Calculated properties

Si2Te3 (P1), temperature: 900, bands: hse06, carriers: electrons, doping: 19
functional: phonons at Γ and the response to a field (r2SCAN+rVV10)
static permittivity, as AMSET was given it: 8.3
polar phonon's effective energy: 25 meV

InSiSe (R-3m)
functional: r²SCAN
shear modulus: 15 GPa
Young's modulus: 38 GPa